Calculated properties

We ran SevenNet-l3i5 (machine-learned potential) on Ag2CuSbTe4 [I-42m, No. 121] and found that its shear modulus (Hill average) is 9.28 GPa, its Young's modulus (Hill average) is 25.61 GPa, its elastic constant C11 is 42.20 GPa, its elastic constant C12 is 31.53 GPa, its elastic constant C13 is 32.12 GPa and its elastic constant C33 is 45.45 GPa.